Calculated properties

r²SCAN shifted to the HSE06 gap predicts that K2Zn(NH2)4 (No. 2) has a refractive index in the long-wavelength limit of 1.61, an optical dielectric constant of 2.60, a refractive index n (λ = 589 nm) of 1.64, a static electronic birefringence of 0.050, a birefringence value (Δn) at λ = 589 nm of 0.068 and a νd of 30.

r²SCAN shifted to the HSE06 gap predicts that zircon-type ScAsO4 (I41/amd) has a refractive index in the long-wavelength limit of 1.89, an optical dielectric constant of 3.57, a refractive index n (λ = 589 nm) of 1.92, a static electronic birefringence of 0.118, a birefringence value (Δn) at λ = 589 nm of 0.124 and a νd of 46.

r²SCAN shifted to the HSE06 gap gives Cs2KIn3F12 (No. 166) a refractive index in the long-wavelength limit of 1.44, an optical dielectric constant of 2.08, a refractive index n (λ = 589 nm) of 1.45, a static electronic birefringence of 0.018, a birefringence value (Δn) at λ = 589 nm of 0.020 and a νd of 77.

r²SCAN+U shifted to the HSE06 gap predicts that Mg3Cr2Si3O12 (No. 230) has a refractive index in the long-wavelength limit of 1.78, an optical dielectric constant of 3.18, a refractive index n (λ = 589 nm) of 1.80, a νd of 56, a direct absorption edge (α = 1 μm⁻¹) of 5.69 eV and a theoretical offset of the absorption onset above the band gap of 0.10 eV.

r²SCAN shifted to the HSE06 gap predicts that ErAsTe (No. 62) has a refractive index in the long-wavelength limit of 4.16, an optical dielectric constant of 17.3, a refractive index n (λ = 589 nm) of 4.51, a static electronic birefringence of 0.611, a birefringence value (Δn) at λ = 589 nm of 1.127 and a direct absorption edge (α = 1 μm⁻¹) of 0.63 eV.

r²SCAN+rVV10 shifted to the HSE06 gap gives Ba3YInS6 (No. 167) a refractive index in the long-wavelength limit of 2.32, an optical dielectric constant of 5.40, a refractive index n (λ = 589 nm) of 2.44, a static electronic birefringence of 0.080, a birefringence value (Δn) at λ = 589 nm of 0.105 and a νd of 15.

r²SCAN+rVV10 shifted to the HSE06 gap predicts that CsAuBrCl2 (No. 139) has a refractive index in the long-wavelength limit of 2.80, an optical dielectric constant of 7.84, a static electronic birefringence of 1.072, a birefringence value (Δn) at λ = 589 nm of 0.308, a direct absorption edge (α = 1 μm⁻¹) of 1.13 eV and a theoretical offset of the absorption onset above the band gap of 0.05 eV.

r²SCAN shifted to the HSE06 gap gives Na6Ca3P4S16 (R3m) a refractive index in the long-wavelength limit of 2.13, an optical dielectric constant of 4.52, a refractive index n (λ = 589 nm) of 2.20, a static electronic birefringence of 0.009, a birefringence value (Δn) at λ = 589 nm of 0.010 and a νd of 21.

r²SCAN+rVV10 shifted to the HSE06 gap gives BaMgGeS4 (No. 43) a refractive index in the long-wavelength limit of 2.12, an optical dielectric constant of 4.50, a refractive index n (λ = 589 nm) of 2.19, a static electronic birefringence of 0.053, a birefringence value (Δn) at λ = 589 nm of 0.063 and a νd of 22.

r²SCAN shifted to the HSE06 gap gives Rb3NaPbO4 (No. 14) a refractive index in the long-wavelength limit of 1.78, an optical dielectric constant of 3.16, a refractive index n (λ = 589 nm) of 1.85, a static electronic birefringence of 0.020, a birefringence value (Δn) at λ = 589 nm of 0.024 and a νd of 12.

r²SCAN+rVV10 shifted to the HSE06 gap predicts that C8H7BrO4 (P21/c) has a refractive index in the long-wavelength limit of 1.85, an optical dielectric constant of 3.41, a refractive index n (λ = 589 nm) of 1.97, a static electronic birefringence of 0.511, a birefringence value (Δn) at λ = 589 nm of 0.692 and a νd of 6.4.

r²SCAN+rVV10 shifted to the HSE06 gap predicts that K3LiPa2S6 (No. 12) has a refractive index in the long-wavelength limit of 2.10, an optical dielectric constant of 4.41, a refractive index n (λ = 589 nm) of 2.23, a static electronic birefringence of 0.106, a birefringence value (Δn) at λ = 589 nm of 0.140 and a direct absorption edge (α = 1 μm⁻¹) of 2.21 eV.

r²SCAN shifted to the HSE06 gap gives SrCa(OH)2Br2 (No. 156) a refractive index in the long-wavelength limit of 1.73, an optical dielectric constant of 2.99, a refractive index n (λ = 589 nm) of 1.76, a static electronic birefringence of 0.014, a birefringence value (Δn) at λ = 589 nm of 0.013 and a νd of 41.

r²SCAN+rVV10 shifted to the HSE06 gap predicts that Ag3BiTe3 (No. 148) has a refractive index in the long-wavelength limit of 4.36, an optical dielectric constant of 19.0, a refractive index n (λ = 589 nm) of 4.98, a static electronic birefringence of 0.227, a birefringence value (Δn) at λ = 589 nm of 1.050 and a direct absorption edge (α = 1 μm⁻¹) of 1.41 eV.

r²SCAN+rVV10 shifted to the HSE06 gap gives BaAu2As4 (Fddd) a refractive index in the long-wavelength limit of 3.74, an optical dielectric constant of 14.0, a refractive index n (λ = 589 nm) of 4.86, a static electronic birefringence of 0.350, a birefringence value (Δn) at λ = 589 nm of 0.861 and a direct absorption edge (α = 1 μm⁻¹) of 1.22 eV.

r²SCAN shifted to the HSE06 gap gives LaSbF8 (No. 11) a refractive index in the long-wavelength limit of 1.48, an optical dielectric constant of 2.20, a refractive index n (λ = 589 nm) of 1.49, a static electronic birefringence of 0.030, a birefringence value (Δn) at λ = 589 nm of 0.031 and a νd of 78.